{"formula": "alpha-mercury(I) molybdate", "xc": "rev-vdW-DF2", "V/N [Å^3/atom]": 16.5}
{"formula": "In2Ga2SSe3", "sg": "P3m1", "case": "As substituting for Se (site 2 of 3), 8.33% As", "xc": "HSE06+D3(BJ)-ATM", "remark": "doubtful", "net spin magnetisation per cell [Bohr magnetons]": 0.500, "largest local magnetic moment (spin contribution) [Bohr magnetons]": 0.103}
{"formula": "Fe₆GaBi", "sg": "P6̄m2", "case": "Cu incorporated on the Fe sublattice (CuFe) (site 1 of 2), substitution level 1/18", "xc": "GGA-PBEsol", "cell length a [Å]": 5.327, "c [Å]": 4.229, "mean dopant-site bond length (CN = 12) [Å]": 2.644, "relative change in volume per atom [%]": 0.463}
{"formula": "(112̄0) ordered Cd₀.₅Zn₀.₅S₀.₅Se₀.₅ surface", "sg": "P3m1", "case": "4.1 Å thick film", "xc": "GGA-PBEsol", "remark": "doubtful: it includes the strain energy of another functional's geometry", "E_surf [J/m²]": 0.24}
{"formula": "ordered W₀.₅Mo₀.₅Te₂", "sg": "Cm", "case": "sheet, 1 monolayer", "xc": "r2SCAN+rVV10", "cleaving energy [J/m²]": 0.35}
{"formula": "Li₂TaSbN₄", "sg": "C2/m", "xc": "DFT-LDA", "heat of formation [eV per atom]": -0.71}
{"formula": "gallium monoarsenide", "sg": "Cmc2₁", "case": "neutral As vacancy (VAs), biaxially strained by +1% in the (101̄0) plane, supercell of 32 atoms, arsenic-rich", "xc": "PET-OMat-S (machine-learned potential)", "formation enthalpy [eV]": 2.87}
{"formula": "W2MoSi6", "sg": "C222", "case": "(001) surface, 19.8 Å film", "xc": "r2SCAN+rVV10", "work function φ [eV]": 4.24}